DFT results

Calculations on a C atom (in C4F5; bonded to 3 C) of reacted hexafluorobutadiene (split into C5H3F5 (with CH3 from the slab, with no bond to the surface) and F (on Si)) on amorphous SiO2 surface with Si-CH3 species at an areal density of 4.1 nm⁻² (coverage 0.69 per nm²) with r2SCAN ΔSCF on r2SCAN+rVV10 geometries (remark: its lab check passed, but had no case like this; one small patch, and a learned potential made the glass; other products may be lower) yield a BE(C 1s) relative to E_vac of the surface prior to adsorption (single-line experimental calibration) of 291.45 eV.